| formula | symmetry | system | method | remark | result |
|---|---|---|---|---|---|
| Sr3Mg2P4 | C2/m | +2% isotropic strain within the (100) plane | r2SCAN | - | lattice constant a 15.96 Å; lattice constant b 4.424 Å; lattice constant c 6.985 Å; density 3.176 g/cm³; mean distance to the nearest neighbour 2.682 Å; shortest distance from Sr to its first shell of neighbours 3.051 Å |
| IrTeF | P3m1 | - | LDA | doubtful: it relaxed to a cell whose proportions differ from the given one's by over 8% | bulk modulus 81 GPa |
| Co3Zn2B2 | Cmmm | ↑↓↑↓ spin stacking of (001) planes | HISS | doubtful: the cell isn't fully relaxed | computed band gap 0.00 eV |
| Sc2YAlN4 | Cm | - | r2SCAN+rVV10 | - | computed smallest direct gap 1.732 eV |